Computed values

Cd6S5Se [P31m] by r2SCAN+D3(BJ) -> minimum optical phonon frequency ω_min at the Γ point (imaginary modes negative) 38.85 cm⁻¹, average electronic part of the relative permittivity 5.553, n_avg (long-wavelength limit, mean over directions) 2.356
CaSn₂Te₃ [P-3m1] by r2SCAN -> minimum optical phonon frequency ω_min at the Γ point (imaginary modes negative) 34.72 cm⁻¹, average κL at 300 K 1.014 W/m-K, lattice contribution to the thermal conductivity normal to the c axis at 300 K 1.034 W/m-K, c-axis lattice thermal conductivity at 300 K 0.974 W/m-K, average κL at 300 K (isotopically pure) 1.020 W/m-K
Ca₂La₄Pb₂ON [I4/mmm], cell parameters taken from Ca₂La₄Sn₂ON by PET-OMat-S (machine-learned potential) -> minimum optical phonon frequency ω_min at the Γ point (imaginary modes negative) 49.20 cm⁻¹
chalcopyrite AgAlSe2 [I-42d] by r2SCAN+D3(BJ)-ATM -> minimum optical phonon frequency ω_min at the Γ point (imaginary modes negative) 25.35 cm⁻¹, average electronic part of the relative permittivity 6.113, n_avg (long-wavelength limit, mean over directions) 2.472 [observed: refractive index 2.47 (chalcopyrite)]
TiSi₃C₄ [P3m1] by r2SCAN -> minimum optical phonon frequency ω_min at the Γ point (imaginary modes negative) 118.4 cm⁻¹, average κL at 300 K 136.0 W/m-K, lattice contribution to the thermal conductivity normal to the c axis at 300 K 175.7 W/m-K, c-axis lattice thermal conductivity at 300 K 56.39 W/m-K, average κL at 300 K (isotopically pure) 153.6 W/m-K
CuHg₂InTe₄ [Cm], +3.6% equibiaxial strain in (010), other strain components zero by MACE-MPA-0 (machine-learned potential) -> minimum optical phonon frequency ω_min at the Γ point (imaginary modes negative) 20.66 cm⁻¹
MgHgCdS3 [Imm2], on the lattice of MgHgZnS3 by PBEsol -> minimum optical phonon frequency ω_min at the Γ point (imaginary modes negative) 15.24 cm⁻¹
Rh₂FeAl [P4/mmm] by HSEsol -> minimum optical phonon frequency ω_min at the Γ point (imaginary modes negative) 157.2 cm⁻¹
HgBiOSe [C2] by PBEsol -> minimum optical phonon frequency ω_min at the Γ point (imaginary modes negative) 22.46 cm⁻¹, average electronic part of the relative permittivity 12.25, n_avg (long-wavelength limit, mean over directions) 3.501
Ta₂GaC [R-3m] by PBEsol -> minimum optical phonon frequency ω_min at the Γ point (imaginary modes negative) 111.1 cm⁻¹, ρph(300 K) in the ab plane 23.26 μΩ cm, phonon contribution to the c-axis resistivity at 300 K 26.62 μΩ cm, electron-phonon mass enhancement parameter λ 0.599, conduction-electron mean free path at 300 K 5.157 nm
KMg₂Cd₂P₃ [R-3m] by MACE-MPA-0 (machine-learned potential) -> minimum optical phonon frequency ω_min at the Γ point (imaginary modes negative) 49.23 cm⁻¹
HfThI₈ [I-4m2] by r2SCAN -> minimum optical phonon frequency ω_min at the Γ point (imaginary modes negative) 13.10 cm⁻¹